Simulation summary

Solute Re atoms in HfB₂ (P6/mmm, No. 191) (chemical-potential range limited by precipitation of the pure elements or by vacancies forming spontaneously, without other compounds as competing phases) was studied in r²SCAN (remark: this method missed its lab check; may not be converged with the cell's size; this route is in doubt), where its activation energy for Hf-vacancy-mediated diffusion at equilibrium under Hf-rich conditions, referenced to the most stable site equals 9.84 eV and its activation energy for Hf-vacancy-mediated diffusion at equilibrium under B-rich conditions, referenced to the most stable site equals 6.63 eV.
Within rev-vdW-DF2 on r2SCAN+rVV10 geometries, one Se atom on a free-standing graphene sheet with a double-vacancy defect (remark: r2SCAN+rVV10 missed the one such barrier measured; bonds of the sheet break open; only between two bound sites, not for getting free; partly strain, at r2SCAN+rVV10's lattice constant) is found to have an activation barrier for migration from the landing site through the 2D layer of 0.20 eV.
An N atom (bonded to 2 H and C, and to Hf of the surface; donating an H bond to O) of intact adsorbed tBuNH2 on hydroxylated monoclinic HfO2(-111), with 2.3 terminal OH and 2.3 bridging OH per nm² (coverage 0.76 per nm²) was studied in PBEsol ΔSCF on r2SCAN+rVV10 geometries (remark: not checked against measurements), where its core-level N 1s binding-energy shift (relative to N bonded to 2 H and C in gaseous tBuNH2) equals -0.41 eV.
Within RPBE-D3//r2SCAN+rVV10, CO₂ adsorbed on the clean La₂O₃(0001) surface of the hexagonal phase (0.83 intact molecules per nm²) (remark: a bond of the surface opens) is found to have an adsorption energy (negative if bound) of -0.56 eV.
Within ωB97X-D3(BJ), the gas-phase abstraction Rh(EtCp)(chd) + CH3 → Rh(cyclo[C(CH2CH2)CHCHCHCH])(chd) + CH4 (chd: 1,3-cyclohexadiene) is found to have an entropy change of the reaction at 298 K and 1 bar of -1.4 J/(mol K) and a ZPE contribution to the enthalpy of reaction of 0.0 kJ mol⁻¹.
the reaction C2H4* → 2 CH2* on Al-terminated D023-ZrAl3(110) was studied in rev-vdW-DF2 (remark: not checked against measurements), where its reaction energy E_rxn, non-interacting separate adsorbates equals -0.59 eV.
the reaction MoH2(EtCp)2* → MoH2(cyclo[C(CH2CH2)CHCHCHCH])(EtCp)* + H* on Mo(110) precovered with 9.1 CO per nm² (1.75 nm² cell) was studied in r2SCAN+rVV10//rev-vdW-DF2 (remark: the same calculation in rev-vdW-DF2 missed its lab check on clean surfaces' barriers; an adsorbate's ring lies on the surface, and has nearly left its metal; an adsorbed state may be short-lived; the barrier may be far too high, as the path may not begin at the reactant's lowest pose), where its activation energy from the adsorbed reactant equals 2.66 eV.
Within RPBE, H at the Σ5 (001) twist grain boundary in fcc Ir (1.35 solute atoms per nm²) (remark: the same calculation in r2SCAN missed its lab check) is found to have a minimum segregation energy over all sites, relative to the most stable bulk Ir site (negative if bound) of -0.63 eV.